Computed values

According to r²SCAN ΔSCF on r²SCAN+rVV10 geometries, a surface O atom (bonded to Si, and to Si of the adsorbate; 0.1 Å above the adsorbate-free surface's top heavy atom) beside the adsorbed product of the step O-SiMe2(NMe2)* → O-SiHMe2* + MeN=CH2 (earlier: SiMe2(NMe2)2 binds at O-H and loses NMe2 as HNMe2) on α-cristobalite SiO2(101) with 4.9 single silanols per nm² (coverage 0.61 per nm²) (remark: its lab check passed, but had no case like this; the product may have lower forms) has a binding energy Eb of the oxygen 1s level with respect to the vacuum level of the surface without adsorbates (calibrated to one measured line) of 537.59 eV, an O 1s CLS relative to the substrate component of -0.39 eV, an O 1s BE shift from the substrate line (initial-state part only) of -0.40 eV and a final-state (screening) contribution to the O 1s binding energy shift from the substrate line of 0.01 eV.

At the HSE06 ΔSCF on r²SCAN+rVV10 geometries level, a surface O atom (bonded to 3 Hf, and to Si of the adsorbate; 1.3 Å below the adsorbate-free surface's top heavy atom) beside intact adsorbed trisilylamine on hydroxyl-covered monoclinic HfO2(-111) with OH densities of 2.3 nm⁻² (terminal) and 2.3 nm⁻² (bridging) (surface coverage 0.76 nm⁻²) (remark: its lab check passed, but had no case like this) shows a binding energy Eb of the oxygen 1s level with respect to the vacuum level of the surface without adsorbates (calibrated to one measured line) of 535.50 eV and an O 1s CLS relative to the substrate component of 0.30 eV.

At the HSE06 ΔSCF on r²SCAN+rVV10 geometries level, a surface O atom (bonded to 2 Al, and to Al of the adsorbate; accepting an H bond from O; 0.1 Å above the adsorbate-free surface's top heavy atom) beside the adsorbed product of the step O-SiMe3* + AlMe3 → O-AlMe2* + SiMe4 (earlier: SiMe3(NMe2) binds at O-H and loses NMe2 as HNMe2) on hydroxylated α-Al2O3(0001), with 15.3 bridging OH per nm² (coverage 0.73 per nm²) (remark: its lab check passed, but had no case like this; the product may have lower forms) shows a binding energy Eb of the oxygen 1s level with respect to the vacuum level of the surface without adsorbates (calibrated to one measured line) of 533.99 eV and an O 1s CLS relative to the substrate component of -0.17 eV.